DFT results

- Nb3SeBr7 (P3m1), temperature: 300: Boltzmann equation in PET-MAD, on a structure that the potential relaxed and DFT didn't average lattice thermal conductivity at room temperature from the Boltzmann transport equation with a machine-learned potential 2.84 W/m-K, average isotopically pure lattice thermal conductivity at room temperature (BTE, machine-learning potential) 2.86 W/m-K, mean relative phonon linewidth at room temperature (BTE, machine-learning potential) 1.3 %, relative coherence contribution to the lattice thermal conductivity at room temperature (BTE, machine-learned potential) 2 %, relative contribution of four-phonon processes to the scattering of heat-carrying modes at room temperature, from the Boltzmann transport equation with a machine-learned potential 5 %, phonon MFP at 50% of cumulative κ_L at room temperature from the Boltzmann transport equation with an MLIP 44.8 nm
- scheelite-type LiScF4, temperature: 300: Boltzmann equation in PET-MAD (on a structure that the potential relaxed and DFT didn't) average lattice thermal conductivity at room temperature from the Boltzmann transport equation with a machine-learned potential 5.10 W/m-K, largest eigenvalue of the κ_l tensor at room temperature (MLIP + BTE) 5.20 W/m-K, smallest eigenvalue of κ_lat (ML potential, phonon BTE, T = 300 K) 5.10 W/m-K, max/min LTC anisotropy at room temperature (MLIP-BTE) 1.03, average isotopically pure lattice thermal conductivity at room temperature (BTE, machine-learning potential) 5.10 W/m-K, mean relative phonon linewidth at room temperature (BTE, machine-learning potential) 3.3 %
- La2GaRhO6 (R-3, #148), temperature: 300: Boltzmann equation in PET-MAD (on a structure that the potential relaxed and DFT didn't) average lattice thermal conductivity at room temperature from the Boltzmann transport equation with a machine-learned potential 1.70 W/m-K, largest eigenvalue of the κ_l tensor at room temperature (MLIP + BTE) 1.90 W/m-K, smallest eigenvalue of κ_lat (ML potential, phonon BTE, T = 300 K) 1.60 W/m-K, max/min LTC anisotropy at room temperature (MLIP-BTE) 1.15, average isotopically pure lattice thermal conductivity at room temperature (BTE, machine-learning potential) 1.70 W/m-K, mean relative phonon linewidth at room temperature (BTE, machine-learning potential) 7.2 %
- BeSc2S4 (Fd-3m), temperature: 300, grain: 50: Boltzmann equation in PET-MAD, on a structure that the potential relaxed and DFT didn't average lattice thermal conductivity at room temperature from the Boltzmann transport equation with a machine-learned potential 12.18 W/m-K, largest eigenvalue of the κ_l tensor at room temperature (MLIP + BTE) 12.18 W/m-K, smallest eigenvalue of κ_lat (ML potential, phonon BTE, T = 300 K) 12.18 W/m-K, max/min LTC anisotropy at room temperature (MLIP-BTE) 1.00, average isotopically pure lattice thermal conductivity at room temperature (BTE, machine-learning potential) 12.30 W/m-K, mean relative phonon linewidth at room temperature (BTE, machine-learning potential) 0.8 %
- PdAu2O4 (Cmmm, #65), temperature: 300: Boltzmann equation in PET-OMAD, on a structure that the potential relaxed and DFT didn't average lattice thermal conductivity at room temperature from the Boltzmann transport equation with a machine-learned potential 40.81 W/m-K, largest eigenvalue of the κ_l tensor at room temperature (MLIP + BTE) 88.57 W/m-K, smallest eigenvalue of κ_lat (ML potential, phonon BTE, T = 300 K) 10.06 W/m-K, max/min LTC anisotropy at room temperature (MLIP-BTE) 8.80, average isotopically pure lattice thermal conductivity at room temperature (BTE, machine-learning potential) 41.81 W/m-K, mean relative phonon linewidth at room temperature (BTE, machine-learning potential) 0.6 %
- RbKO2 (C2/c), temperature: 300: Boltzmann equation in PET-MAD, on a structure that the potential relaxed and DFT didn't average lattice thermal conductivity at room temperature from the Boltzmann transport equation with a machine-learned potential 1.35 W/m-K, largest eigenvalue of the κ_l tensor at room temperature (MLIP + BTE) 1.61 W/m-K, smallest eigenvalue of κ_lat (ML potential, phonon BTE, T = 300 K) 1.13 W/m-K, max/min LTC anisotropy at room temperature (MLIP-BTE) 1.42, average isotopically pure lattice thermal conductivity at room temperature (BTE, machine-learning potential) 1.36 W/m-K, mean relative phonon linewidth at room temperature (BTE, machine-learning potential) 7.9 %
- BeSiS3 (C222, #21), temperature: 300: Boltzmann equation in PET-MAD (on a structure that the potential relaxed and DFT didn't) average lattice thermal conductivity at room temperature from the Boltzmann transport equation with a machine-learned potential 25.90 W/m-K, largest eigenvalue of the κ_l tensor at room temperature (MLIP + BTE) 30.00 W/m-K, smallest eigenvalue of κ_lat (ML potential, phonon BTE, T = 300 K) 18.6 W/m-K, max/min LTC anisotropy at room temperature (MLIP-BTE) 1.62, average isotopically pure lattice thermal conductivity at room temperature (BTE, machine-learning potential) 26.60 W/m-K, mean relative phonon linewidth at room temperature (BTE, machine-learning potential) 0.5 %
- Ce2SbON (Cccm, #66), temperature: 300: Boltzmann equation in PET-OMat, on a structure that the potential relaxed and DFT didn't average lattice thermal conductivity at room temperature from the Boltzmann transport equation with a machine-learned potential 4.95 W/m-K, largest eigenvalue of the κ_l tensor at room temperature (MLIP + BTE) 7.28 W/m-K, smallest eigenvalue of κ_lat (ML potential, phonon BTE, T = 300 K) 1.59 W/m-K, max/min LTC anisotropy at room temperature (MLIP-BTE) 4.57, average isotopically pure lattice thermal conductivity at room temperature (BTE, machine-learning potential) 4.97 W/m-K, mean relative phonon linewidth at room temperature (BTE, machine-learning potential) 1.8 %
- Sr3Co(CN)3 (P6_3/m, #176), temperature: 300: Boltzmann equation in PET-OMat, on a structure that the potential relaxed and DFT didn't average lattice thermal conductivity at room temperature from the Boltzmann transport equation with a machine-learned potential 1.24 W/m-K, largest eigenvalue of the κ_l tensor at room temperature (MLIP + BTE) 1.66 W/m-K, smallest eigenvalue of κ_lat (ML potential, phonon BTE, T = 300 K) 1.03 W/m-K, max/min LTC anisotropy at room temperature (MLIP-BTE) 1.62, average isotopically pure lattice thermal conductivity at room temperature (BTE, machine-learning potential) 1.24 W/m-K, mean relative phonon linewidth at room temperature (BTE, machine-learning potential) 7.0 %
- RbLaF4 (P4/mmm, #123), temperature: 300: Boltzmann equation in PET-MAD, on a structure that the potential relaxed and DFT didn't average lattice thermal conductivity at room temperature from the Boltzmann transport equation with a machine-learned potential 3.91 W/m-K, largest eigenvalue of the κ_l tensor at room temperature (MLIP + BTE) 4.49 W/m-K, smallest eigenvalue of κ_lat (ML potential, phonon BTE, T = 300 K) 2.75 W/m-K, max/min LTC anisotropy at room temperature (MLIP-BTE) 1.63, average isotopically pure lattice thermal conductivity at room temperature (BTE, machine-learning potential) 3.91 W/m-K, mean relative phonon linewidth at room temperature (BTE, machine-learning potential) 4.0 %
- In6WO12 (R-3, #148), temperature: 300: Boltzmann equation in PET-MAD, on a structure that the potential relaxed and DFT didn't average lattice thermal conductivity at room temperature from the Boltzmann transport equation with a machine-learned potential 2.95 W/m-K, largest eigenvalue of the κ_l tensor at room temperature (MLIP + BTE) 3.89 W/m-K, smallest eigenvalue of κ_lat (ML potential, phonon BTE, T = 300 K) 2.48 W/m-K, max/min LTC anisotropy at room temperature (MLIP-BTE) 1.57, average isotopically pure lattice thermal conductivity at room temperature (BTE, machine-learning potential) 2.95 W/m-K, mean relative phonon linewidth at room temperature (BTE, machine-learning potential) 4.0 %
- Rb6Cd8O11 (C2/c, #15), temperature: 300: Boltzmann equation in PET-MAD, on a structure that the potential relaxed and DFT didn't average lattice thermal conductivity at room temperature from the Boltzmann transport equation with a machine-learned potential 0.84 W/m-K, average isotopically pure lattice thermal conductivity at room temperature (BTE, machine-learning potential) 0.84 W/m-K, mean relative phonon linewidth at room temperature (BTE, machine-learning potential) 4.7 %, relative coherence contribution to the lattice thermal conductivity at room temperature (BTE, machine-learned potential) 43 %, relative contribution of four-phonon processes to the scattering of heat-carrying modes at room temperature, from the Boltzmann transport equation with a machine-learned potential 11 %, phonon MFP at 50% of cumulative κ_L at room temperature from the Boltzmann transport equation with an MLIP 5.0 nm